Computed values

hydrogen-terminated silicon (111) surface (one H per topmost atom) after replacing 5.2 hydrogen atoms per square nanometer with fluorine, recoil ejection of F from the surface, PKA: outermost F with 1 F–Si bond to the surface, direction: outward normal, cell: 1.15 nm², temperature: 0 K by r2SCAN molecular dynamics (remark: this method missed its lab check on differences between elements' cohesive energies; from the kinematics of one elastic head-on hit from behind, so not a sputtering threshold) → minimum He ion energy needed to transfer the threshold recoil energy 11.5 eV, minimum Ne ion energy needed to transfer the threshold recoil energy 6.59 eV, minimum Ar ion energy needed to transfer the threshold recoil energy 7.54 eV, minimum Kr ion energy needed to transfer the threshold recoil energy 10.9 eV, minimum Xe ion energy needed to transfer the threshold recoil energy 14.9 eV, minimum incident electron energy to transfer the threshold recoil energy 54.2 keV